Simulation summary

HSE06 run on BaSrCu2TeSeF2 (space group P4/nmm) finished: heat of formation = -2.2 eV per atom
HSE06 run on Ga2Cu2Si3P4Se4 (space group No. 81) finished: calculated energy gap = 1.9 eV
r²SCAN+rVV10 run on AlZn2Mg4LiO8 (space group No. 139) finished: shear modulus G = 114 GPa, elastic modulus = 282 GPa
r2SCAN run on GaCrSiO5 (space group Pnma), (010) surface finished: VBM depth below vacuum = 7.5 eV
r²SCAN+U run on MoCoCa2O6 (space group No. 14) finished: net magnetic moment μ = 0.0 Bohr magnetons per atom
r²SCAN with independent particles and HSE06's gap run on WCu3KS4 (space group No. 4), gap: HSE06, wavelength: 589, thickness: 500 finished: variation of the optical absorption onset with polarisation = 0.94 eV, absorption coefficient at 589 nm = 1.69 per μm, photovoltaic efficiency limit for an absorber thickness of 500 nm = 10.4 %, independent-particle electronic dielectric constant = 6.03
r2SCAN run on InNb2N (space group No. 194) finished: heat of formation = -0.7 eV per atom
r2SCAN run on Au3MgBa2 (space group No. 59) finished: net magnetic moment μ = 0.0 Bohr magnetons per atom